PtCo(001) (space group P2/m) (19.4 Å slab) was studied in GGA-PBEsol, where its net magnetic moment μ equals 1.09 μB per atom.
A sheet of TaVTe4 (space group P2/m) (1 ML) was studied in HSEsol, where its net magnetic moment μ equals 0.29 μB per atom.
In the lab, PtNi3 (Pm-3m) shows a saturation moment per atom of 0.38 μB (Cu3Au type (L1_2), ordered, annealed, ordered; extrapolated to 0 K). Within GGA-PBE, L12 PtNi3 (space group Pm-3m) is found to have a net magnetic moment μ of 0.63 μB per atom.
Within GGA-PBEsol, Co6Ni2Si3Ge (space group Pm) is found to have a net magnetic moment μ of 0.17 μB per atom.
orthorhombic CrAs(010) (5.4 Å slab) was studied in r2SCAN meta-GGA, where its net magnetic moment μ equals 1.51 μB per atom.
Within RPBE, TiCsI2Cl (space group P4/mmm) is found to have a net magnetic moment μ of 0.40 μB per atom.
Ni4Pt (space group C2/m) was studied in GGA-PBE, where its net magnetic moment μ equals 0.59 μB per atom.
A (001) film of NiCu (about 8 Å thick ({311} on the underlying cubic axes), with Fe for the outermost Cu) was studied in DFT-LDA, where its net magnetic moment μ equals 0.94 μB per atom.
Within GGA-PBE, Bi3CoMnSb (space group Pm) is found to have a net magnetic moment μ of 0.45 μB per atom.
Within GGA-PBEsol, the (10-10) surface of CoCu (space group P63/mmc) (8.5 Å film) is found to have a net magnetic moment μ of 0.83 μB per atom.
Within GGA-PBE, the (010) surface of MnFeCo2 (space group Immm) (4.1 Å film) is found to have a net magnetic moment μ of 2.47 μB per atom.
The (100) surface of Mn2GaSi (space group Pmn21) (3.8 Å film) was studied in DFT-LDA, where its net magnetic moment μ equals 1.31 μB per atom.
Au2Mn(001) (space group I4/mmm) (4.3 Å slab) was studied in GGA-PBE, where its net magnetic moment μ equals 1.49 μB per atom.
Within GGA-PBE, Co3Mn(110) (space group Pmmm) (8.1 Å slab) is found to have a net magnetic moment μ of 2.00 μB per atom.
Within GGA-PBE, a (0001) film of Sn2Cr (around 7 angstroms thick, outermost chromium swapped out for molybdenum) is found to have a net magnetic moment μ of 0.52 μB per atom.
Within r2SCAN meta-GGA, Ni4Pt3(100) (space group C2/m) (10.7 Å slab) is found to have a net magnetic moment μ of 0.65 μB per atom.